With rSCAN, we obtain for In substituting for Si in Si4GeC3 [P-43m] (1 in 16) a DOS near E_F (about ±0.4 eV) of 0.149 states/eV per atom.

With PBE0, we obtain for the point defect Pb_Ga in GaP (gallium(III) phosphide) [P3m1] (1 in 18) a computed energy of the lowest unoccupied state relative to the highest occupied state of 0.980 eV and a maximum spin magnetic moment on a single atom of 0.095 μ_B.

Calculations on a (010)-oriented surface of TaW2Mo3 intermetallic [Cmm2] (6.7 Å film) with MACE-MPA-0 (machine-learned potential) yield a surface formation energy of 2.9 J/m².

Calculations on a sheet of rucklidgeite (PbBi2Te4) [R-3m] (1 layer) with rev-vdW-DF2 yield an electron affinity (EA) of 4.5 eV.

With DFT (PBE), we obtain for rutile iridium dioxide a DOS near E_F (about ±0.2 eV) of 0.480 states/eV per atom.

With DFT (PBE), we obtain for Pb4S3Se(11-20) [R-3m] (4.3 Å film) a mean nearest-neighbour (NN) spacing of 2.746 Å, a slab thickness between the outermost nuclei of 2.034 Å and a closest atom–atom distance of 2.727 Å.

Calculations on a (0001)-oriented surface of Li2AgP (lithium silver phosphide) [P6_3/mmc] (15.3 Å film) with LDA (VWN) (remark: doubtful: it includes the strain energy of another functional's geometry) yield a surface formation energy of 0.6 J/m².

Calculations on Li2PtH4 [I4/mmm] with SevenNet-0 (machine-learned potential) (remark: doubtful: it relaxed to a cell whose proportions differ from the given one's by over 8%) yield a volume per atom of 11 Å³ per atom.

Calculations on a (001)-oriented surface of ZrPtSi (zirconium platinum silicide) [Pnma] (18.8 Å film) with DFT (PBEsol) yield a mean nearest-neighbour (NN) spacing of 2.555 Å, a slab thickness between the outermost nuclei of 17.50 Å and a closest atom–atom distance of 2.407 Å.

Calculations on the (010) surface of YVSi2 [Pmc21] (10.7 Å film) with DFT-LDA yield a DOS near E_F (about ±0.2 eV) of 0.860 states/eV per atom.

Calculations on the (11-20) surface of MoRh [P-6m2] (8.2 Å film) with DFT (PBE) yield a work function Φ of 4.5 eV.

With DFT (PBE), we obtain for RbSrCl3 (rubidium strontium chloride) [Cmcm] an average ε_∞ of 2.534 and a polarization-averaged long-wavelength refractive index of 1.592.